First-principles data

Fe2PtAl3 [P4/mmm], uniaxial [100] strain of +2%
functional: r²SCAN
total magnetic moment per atom: 0.10 μ_B/atom

Hf2VSe6 [C2/m]
functional: r2SCAN+D3(BJ)
total magnetic moment per atom: 0.13 μ_B/atom

Ti2CoAl [I4/mmm]
functional: r²SCAN
total magnetic moment per atom: 0.10 μ_B/atom

RbIrSbO6 [P312], +1.8% shear strain between [11-20] and [0001]
functional: r²SCAN
total magnetic moment per atom: 0.33 μ_B/atom